ordered In0.5Ga0.25Al0.25N (R3m) was studied in r2SCAN+SOC, where its formation energy equals -0.51 eV atom⁻¹. Within PBEsol, Mg4ZnCd3Al4 (P-43m) is found to have a formation energy of 0.08 eV atom⁻¹. CsH2N (Cm) (-1% isotropic strain within the (100) plane) was studied in PET-MAD-S 1.6 (machine-learned potential) (remark: doubtful: it relaxed to a cell whose proportions differ from the given one's by over 8%), where its cell volume per atom equals 17.9 Å3/atom. SrBO3 (P1) was studied in LAK (remark: doubtful: it includes the strain energy of another functional's geometry), where its formation energy equals -2.64 eV atom⁻¹. SnHgAg2S2TeSe (P1) was studied in r²SCAN, where its highest Gamma-point phonon wavenumber of the calculated cell equals 322.9 cm⁻¹ and its ΔE_mix vs. C2 Ag2HgSnS2Se2 and C2 Ag2HgSnS2Te2 equals 2.142 meV/atom. Sr3SSe2 (P-3m1) (+1% uniaxial strain along [1-100], other dimensions held) was studied in PBEsol, where its lowest q = 0 optical phonon frequency ν_opt (minus sign if imaginary) equals 78.00 cm⁻¹. IrNiCu2 (Pmm2) was studied in PBEsol+SOC, where its density of states N(E) averaged over approximately EF ± 0.2 eV equals 1.154 states/eV per atom. Within r²SCAN, ordered Ga2Si0.5Ge0.5S (I-4) is found to have a highest Gamma-point phonon wavenumber of the calculated cell of 397.9 cm⁻¹ and a ΔE_mix vs. I-42d Ga2GeS and I-42d Ga2SiS of 0.261 meV/atom. Within PET-MAD-S 1.6 (machine-learned potential), NaLiAl2O4 (R-3m) (2 + 2 superlattice) is found to have a cell volume per atom of 8.6 Å3/atom. Within r2SCAN-L, PtAgKF6 (P312) (constrained to the RbAgPtF6 lattice) is found to have a calculated lowest direct bandgap of 2.182 eV. Be5CaP4 (P-3m1) was studied in PBEsol, where its formation energy equals -0.43 eV atom⁻¹. Ni2PdW (I-4m2) was studied in HSE06, where its cell volume per atom equals 12.6 Å3/atom. L10 AlTi was studied in LDA, where its density of states N(E) averaged over approximately EF ± 0.4 eV equals 0.921 states/eV per atom. Within PBEsol, InZrMg2 (P4/mmm) is found to have a formation energy of -0.23 eV atom⁻¹. Within LAK, TaMo (Cmmm) is found to have a density of states N(E) averaged over approximately EF ± 0.2 eV of 0.776 states/eV per atom and a mean magnitude of the group velocity on the Fermi surface of 6.126 10⁵ m/s. SrZrO3 (Pnma) (-1% biaxial strain in the (001) plane) was studied in r²SCAN, where its a-axis length equals 5.781 Å, its length of lattice vector b equals 8.127 Å, its c lattice constant equals 5.840 Å, its ρ equals 5.492 g cm⁻³, its average nearest-neighbour interatomic distance equals 2.175 Å and its smallest first-neighbour distance of oxygen equals 2.085 Å. Measurements on SrZrO3 (perovskite, Pnma) find a = 4.101 Å (on the paper's own axes). Measurements on unstrained SrZrO3 (Pnma) find a density of 5.48 g/cm³. Within HSE06, CuPt-ordered Ga0.5Al0.5As (P = 2 GPa) is found to have a calculated lowest direct bandgap of 1.913 eV. Within r²SCAN, PdSi2 (Fm-3m) is found to have a ρ of 5.626 g cm⁻³, an average nearest-neighbour interatomic distance of 2.498 Å, an a-axis length of 5.769 Å and an average distance from the Pd site to its 8 nearest neighbors of 2.498 Å. CdCu2GeSTe3 (Cm) was studied in HISS, where its electron band mass equals 0.25 m₀. Pt4Mn (I4/m) was studied in mBEEF (remark: not the ground state), where its cell volume per atom equals 14.6 Å3/atom. Within PBEsol, LaMgNi2Ga2 (P-3m1) is found to have a cell volume per atom of 17.6 Å3/atom. Within mBEEF, D03 AlCu3 is found to have a cell volume per atom of 12.0 Å3/atom. Ga2NP (R3m) (+3% biaxial strain parallel to (0001), zero out-of-plane strain) was studied in PBEsol, where its energy difference ΔE with respect to the unstrained lattice equals 20.98 meV/atom and its average in-plane normal stress (+ tensile, − compressive) equals 6.737 GPa. ordered ZnS0.25Se0.5Te0.25 (Pmm2) was studied in LDA, where its hole conductivity effective mass (directional harmonic mean) equals 0.227 m₀.